crystal  symmetry  method  remark  enthalpy of formation [eV per atom]
tetragonal Al4GaSb5  I-4  RPBE  doubtful: it includes the strain energy of another functional's geometry  -0.2